DFT results

[r²SCAN with HSE06's shift] melt-quenched amorphous Sb6Ag5Se89 (remark: a learned potential made the glass; this method failed a lab check: Tauc gap, between like materials): computed Tauc gap = 1.13 eV
[r²SCAN with HSE06's shift] amorphous Ge31Sb7Se62 (remark: a learned potential made the glass; this method failed a lab check: Tauc gap, between like materials): computed Tauc gap = 1.52 eV
[r²SCAN with HSE06's shift] amorphous As25Sb14Se61 (remark: a learned potential made the glass; this method failed a lab check: Tauc gap, between like materials): computed Tauc gap = 1.56 eV
[r²SCAN with HSE06's shift] melt-quenched amorphous Si0.68B0.27Zr0.05O0.59N0.85 (remark: a learned potential made the glass): computed Tauc gap = 3.85 eV, refractive index at 633 nm = 1.854
[r²SCAN with HSE06's shift] melt-quenched amorphous Si0.63Sr0.21Y0.09Ca0.07O1.281N0.262 (remark: a learned potential made the glass): computed Tauc gap = 5.49 eV, refractive index at 633 nm = 1.696
[r²SCAN with HSE06's shift] melt-quenched amorphous Zr0.9Al0.1O1.3N0.433 (remark: a learned potential made the glass): computed Tauc gap = 3.53 eV, refractive index at 633 nm = 2.363
[r²SCAN with HSE06's shift] melt-quenched amorphous 60Y2O3-25.6TiO2-14.4ZrO2 (mol%) (remark: a learned potential made the glass): computed Tauc gap = 4.43 eV, refractive index at 633 nm = 2.081
[r²SCAN with HSE06's shift] melt-quenched amorphous 42.9Al2O3-37.1ZrO2-20MgO (mol%) (remark: a learned potential made the glass): computed Tauc gap = 5.40 eV, refractive index at 633 nm = 1.831
[r²SCAN with HSE06's shift] melt-quenched amorphous 27.2Ta2O5-40ZrO2-18.4Al2O3-14.4La2O3 (mol%) (remark: a learned potential made the glass): computed Tauc gap = 5.07 eV, refractive index at 633 nm = 2.031
[r²SCAN with HSE06's shift] melt-quenched amorphous 57.7ZrO2-28.2Al2O3-14.1HfO2 (mol%) (remark: a learned potential made the glass): computed Tauc gap = 5.25 eV, refractive index at 633 nm = 2.009
[r²SCAN with HSE06's shift] amorphous Ge25Si25Te50 (remark: a learned potential made the glass; this method failed a lab check: Tauc gap, between like materials): computed Tauc gap = 0.762 eV
[r²SCAN with HSE06's shift] amorphous Si44Ge22S34 (remark: a learned potential made the glass; this method failed a lab check: Tauc gap, between like materials): computed Tauc gap = 1.37 eV